Computed values

Calculations on RuAgRh2 (space group P3m1) (on the lattice of RuAgCu2) with PBEsol yield an average nearest-neighbour interatomic distance of 2.593 Å and a mean Rh-site bond distance (CN = 12) of 2.645 Å.
Calculations on CdS (space group P63mc) (on the lattice of CdSe) with PBEsol yield an average nearest-neighbour interatomic distance of 2.635 Å and a mean S-site bond distance (CN = 4) of 2.638 Å.
With PBEsol, we obtain for ζ′-Au5Sn (uniaxially strained by +2.4% along [0001], zero transverse strain) an average nearest-neighbour interatomic distance of 2.902 Å, a minimum first-shell coordination distance d_min of Sn of 2.927 Å and a maximum distance from Sn to its first-shell neighbors of 3.000 Å.
With PBEsol, we obtain for VNb2N3 (space group No. 187) (at the lattice parameters of TaNb2N3) an average nearest-neighbour interatomic distance of 2.201 Å and a mean V-site bond distance (CN = 6) of 2.153 Å.
With PBEsol, we obtain for Li3As (space group No. 225) (at the lattice parameters of Li3Sb) an average nearest-neighbour interatomic distance of 2.810 Å and a mean As-site bond distance (CN = 8) of 2.810 Å.
With PBEsol, we obtain for hexagonal VB2 (shear strain of +2.25% between the [0001] and [11-20] directions) an average nearest-neighbour interatomic distance of 1.900 Å, a minimum first-shell coordination distance d_min of V of 2.257 Å and a maximum distance from V to its first-shell neighbors of 2.301 Å.
With PBEsol, we obtain for hexagonal Ag2O (space group P-3m1) (on the lattice of Ag2F) an average nearest-neighbour interatomic distance of 2.355 Å and a mean O-site bond distance (CN = 6) of 2.355 Å.
Calculations on SrCd (space group Pm-3m) (+2.25% shear strain between [001] and [110]) with PBEsol yield an average nearest-neighbour interatomic distance of 3.410 Å, a minimum first-shell coordination distance d_min of Cd of 3.410 Å and a maximum distance from Cd to its first-shell neighbors of 3.483 Å.
With PBEsol, we obtain for TiAu2Al (space group No. 225) (at the lattice parameters of ScAu2Al) an average nearest-neighbour interatomic distance of 2.818 Å and a mean Ti-site bond distance (CN = 8) of 2.818 Å.
With PBEsol, we obtain for V2AlC (space group P63/mmc) (on the lattice of Ti2AlC) an average nearest-neighbour interatomic distance of 2.273 Å and a mean V-site bond distance (CN = 3) of 2.060 Å.
With PBEsol, we obtain for L12 Ni3Ge (uniaxially strained by +2.4% along [111], zero transverse strain) an average nearest-neighbour interatomic distance of 2.493 Å, a minimum first-shell coordination distance d_min of Ge of 2.493 Å and a maximum distance from Ge to its first-shell neighbors of 2.533 Å.
Calculations on ScAlN2 (space group No. 115) (-2.4% (001) biaxial strain, out-of-plane dimension fixed) with PBEsol yield an average nearest-neighbour interatomic distance of 1.933 Å, a minimum first-shell coordination distance d_min of Sc of 2.038 Å and a maximum distance from Sc to its first-shell neighbors of 2.038 Å.
Calculations on Ti2CN (space group No. 160) (at the lattice parameters of Hf2CN) with PBEsol yield an average nearest-neighbour interatomic distance of 2.113 Å and a mean Ti-site bond distance (CN = 4) of 2.132 Å.
Calculations on cubic BaF2 (space group No. 225) with PBEsol (remark: doubtful) yield an average nearest-neighbour interatomic distance of 2.655 Å, a lattice parameter along the a axis of 6.131 Å and a mean Ba-site bond distance (CN = 8) of 2.655 Å. Experiment gives it a = 6.18 Å (CaF2 type (C1)).
Calculations on LaGa2 (space group No. 191) (at the lattice parameters of YGa2) with r2SCAN yield an average nearest-neighbour interatomic distance of 2.665 Å and a mean La-site bond distance (CN = 12) of 3.177 Å.
With PBEsol, we obtain for wurtzite MgO (space group No. 186) (at the lattice parameters of ZnO) an average nearest-neighbour interatomic distance of 1.970 Å and a mean Mg-site bond distance (CN = 4) of 1.975 Å.